Calculated properties

Compound & Case & Functional & Remark & Result \\
\hline
shorted thin-film capacitor of wurtzite-structured Al0.67Sc0.33N(0001) with Si-terminated NiSi2(111) as top and bottom electrodes & 8 cation planes thick, ordered alloy with zigzag chains of the rarer cation, fluorite-type NiSi2 strained to fit the film, abrupt single-domain model, polarized from bottom to top, with one N moved from the film's outermost layer into the electrode at the bottom interface, one per 83 Å², neutral cell & LDA on r2SCAN+rVV10 geometries & not checked against measurements; an electrode reconstructed; the defect is spread over several sites & energy to remove that N from the film and insert it into the electrode 2.49 eV \\
reaction Si(CH3)3(N(C(CH3)(NCH3))(CH3))* → Me-amd* + Si(CH3)3* on Ru(0001) & Me-amd: N,N'-dimethylacetamidinate & rev-vdW-DF2 & - & N-Si bond length in the transition state (breaking bond) 2.02 Å; magnitude of the TS imaginary frequency with the slab atoms held fixed 72 cm^-1; q_Bader(ads) at the TS -0.37 e; ΔZPE‡ (forward) -0.05 eV \\
the aqueous oxidation of the Ge-Te bond of GeH2(OH)-TeGeH3 (a cluster model of GeTe) by Br2 & 3 further explicit waters, etchant at 1 mol/L, multistep oxidation & B3LYP-D4/C-PCM & this method missed its lab check; rough, as its top isn't a saddle & Gibbs free energy increase at 25 °C between the two points that define the ωB97M-V barrier 20.8 kJ mol⁻¹ \\
the gas-phase reaction Hf(hmds)(OMe)3 → Hf(OMe)3 + hmds & hmds: bis(trimethylsilyl)amido & CCSD(T)//PBE0-D3(BJ) & not checked against measurements & BDE_298 477.9 kJ mol⁻¹ \\
amorphous Ga-Zn-O with Ga:Zn = 1:1 & O atom (bonded to 2 Ga and 2 Zn; to 2 Ga and 1 Zn without the defect; 2.69 Å from the defect) at an O vacancy (charge +2; the missing O was bonded to 1 Ga and 3 Zn; nearest metals Zn at 2.0 Å, Zn at 2.3 Å, Zn at 2.5 Å, Ga at 3.2 Å and Ga at 3.2 Å) & HSE06 on r2SCAN geometries & such values missed their lab check; a learned potential made the glass; includes a lasting rearrangement of the glass & ¹⁷O quadrupole coupling constant (C_Q) 3.02 MHz \\
amorphous In-Ga-O with In:Ga = 1:1 & O atom (bonded to 3 In and 1 Ga; 3.01 Å from the defect) at an O vacancy holding one H (charge +1; as H on metal; the missing O was bonded to 1 In and 2 Ga; nearest metals Ga at 1.7 Å, In at 2.2 Å, Ga at 2.8 Å, In at 3.4 Å and Ga at 3.6 Å) & HSE06 on r2SCAN geometries & such values missed their lab check; a learned potential made the glass; includes a lasting rearrangement of the glass & ¹⁷O quadrupole coupling constant (C_Q) 3.09 MHz \\
CHCHCHCO* dissociation to CCHCHCO* + H* at the (111) surface of rhodium & - & harmonic transition-state theory on optB88-vdW//rev-vdW-DF2 & the same calculation in rev-vdW-DF2 missed its lab check on barriers & log₁₀ of the forward rate constant kf (s⁻¹) at 200 °C 10.4; log₁₀ of the forward rate constant kf (s⁻¹) at 300 °C 10.9; log₁₀ of the forward rate constant kf (s⁻¹) at 400 °C 11.3; 300 °C reverse rate constant per site at unit coverages, log10(k/s⁻¹) 7.9 \\
gas-phase dissociative ionization e⁻ + Si(OMe)(OEt) → Si(OEt)⁺ + OCH3 + 2 e⁻ & - & PBE0-D3(BJ)//ωB97X-D3(BJ) & not checked against measurements & thermochemical threshold at 0 K 10.74 eV \\